Simulation summary

| formula | space group | theory | result | experiment |
|---|---|---|---|---|
| orthorhombic LaBSe3 | Pna21 | DFT (PBE) | density 5.23 g/cm³; energy above competing phases 35 meV/atom; cohesive energy 4.74 eV/atom | - |
| orthorhombic uranium molybdenum boride UMoB4 | Cmmm | DFT (PBEsol) | density 10.24 g/cm³; states at Fermi level 0.90 per eV per atom | - |
| BaI2 | Pnma | r2SCAN+rVV10 | density 4.53 g/cm³; energy above competing phases 39 meV/atom; cohesive energy 3.77 eV/atom | density 5.15 g/cm³ (printed as specific gravity), cohesive energy 3.55 eV per atom (heats of formation) |
| orthorhombic chromous fluoride (CrF2) | Cmce | r2SCAN+U | largest atomic moment 2.91 μB; magnetisation 0.00 T; lead of parallel spins over the best other order -108 meV per magnetic atom | CrF2 (P21/c): ordered moment 3.96 μB (for Cr, 4.2 K) |